Computed values

We ran transition-state theory on optB88-vdW//r2SCAN+rVV10 (no better than guessing on published processes) on the initial uptake of HfI4 after the inhibitor trimethoxy(propyl)silane (100 Pa; a layer with a one-molecule gap in each cell wherever it stays) on Ru(0001) (clean) vs. a-HfO2 (6.7 OH nm⁻²) (10 Pa precursor partial pressure) (remark: r2SCAN+rVV10 missed its lab check on sticking probabilities; first steps on ideal surfaces, not a film's selectivity; one patch of a glass that a learned potential made; this approach missed its lab check on selectivity; uptake on Ru(0001) may be too high) and found that its log10 of the relative uptake rate on Ru(0001) versus HfO2 at 150 °C is 0.3.